Simulation summary

gas-phase reaction Hf(CH3)2Cp2 + HOSiH2OSiH2OH → Hf(OSiH2OSiH2OH)(CH3)2Cp + CpH, second reactant: a molecular model of a pair of neighbouring silanols; surface modeled: silica by ωB97X-D3(BJ) -> H-O Mayer bond order (longer reacting bond in the second reactant) 0.93